Compound	Space group	Theory	Remark	net spin moment [μ_B/atom]	observed
Mn₂CuGe	#123	r2SCAN	-	0.00	-
Li₅Mo₆O₁₂	#2	r²SCAN+U	-	0.00	-
TlAgTeO₃	#45	r²SCAN+rVV10	-	0.00	-
NiMn2VO6	P1	r²SCAN+U+rVV10	-	0.00	-
V2N	Pnnm	r2SCAN	-	0.00	-
CrReO5	C2/c	r²SCAN+rVV10	-	0.43	-
YRu₂Ga₂	#139	r2SCAN	-	0.00	-
B1 neptunium monoarsenide	-	PBE	-	1.95	-
LiPbIrF₆	#146	r2SCAN	-	0.00	-
RbLi2BaH5	P4/mmm	PBE	-	0.00	-
MnAu₄	#87	PBE	-	0.83	saturation moment per atom = 0.83 μB (macroscopic magnetization)
PuRu₂	#227	PBE	-	1.33	-
La₂CuNiO₆	#12	r²SCAN+U	the magnetic order is undecided	0.00	-
NaGdO₂	#166	r2SCAN	-	0.00	-
Li₂ZrSe₂S	#71	HSE06	-	0.00	-
Li3FeO4	C2/c	r²SCAN+U	-	0.00	-
Zr₂TiTl	#123	r2SCAN	-	0.00	-
LuTlH₃	#221	r2SCAN	-	0.00	-
B₈O₉S₃	#1	PBE	-	0.00	-
LiOH·H₂O	#6	r2SCAN	-	0.00	-
Os3Ir2Cu	P-6m2	r2SCAN	-	0.00	-
AgMn₂FeS₄	#121	r2SCAN	-	0.62	-
La(SO₄)I	#2	BEEF-vdW	-	0.00	-
FeF₂ (iron difluoride)	#12	r2SCAN	-	0.00	FeF2 (amorphous): saturation moment per atom = 1.3 μB (film, approximate; saturated at high field, below 21 K, magnetization)